Computed values

Task: estimate the r2SCAN meta-GGA result for the (061) facet of NbWB (space group No. 63).
Answer: vacuum work function 4.61 eV

Q: What does DD-RSH-CAM with spin-orbit coupling give for LiGaS2 (space group No. 122)?
A: The calculated DD-RSH-CAM minimum direct gap minus fundamental gap is 0.00 eV.

Q: What does optB86b-vdW give for In5O5(OH)Cl4 (space group No. 11)?
A: The calculated VBM–CBM gap is 0.78 eV.

Q: What does r2SCAN meta-GGA give for Ta3TcS6 (space group P6322)?
A: The average volume per atom is 17.3 Å³/atom.

Task: estimate the HSE06 hybrid DFT result for MgHgS2 (space group No. 122).
Answer: calculated VBM–CBM gap 2.26 eV

Task: estimate the r2SCAN meta-GGA result for Sr3Ge2As4 (space group No. 15).
Answer: total magnetic moment per atom 0.00 Bohr magnetons per atom

Experiment gives MnTa3S6 (P6322) a band gap of 0 eV (metallic, no gap).
Q: What does r2SCAN meta-GGA give for MnTa3S6 (space group No. 182)?
A: The calculated VBM–CBM gap is 0.00 eV.

Task: estimate the r2SCAN meta-GGA result for the (100) facet of SrAl4O7 (space group No. 15).
Answer: IP 5.47 eV

Q: What does r2SCAN meta-GGA give for the (33-1) surface of Ga3Al5Ge6SiAs9 (space group Cm)?
A: The E_surf is 0.78 J m-2.

Q: What does r²SCAN+rVV10 give for Na2HfO3 (space group No. 148)?
A: The ΔEf is -2.81 eV per atom.

Q: What does HSE06 hybrid DFT give for Th3Pd3Sb4 (space group No. 220)?
A: The calculated minimum direct energy gap is 1.39 eV and the calculated Eg (with SOC) is 1.05 eV.

Q: What does r²SCAN+rVV10 give for CsTh2As2P (space group No. 164)?
A: The ΔEf is -1.32 eV per atom.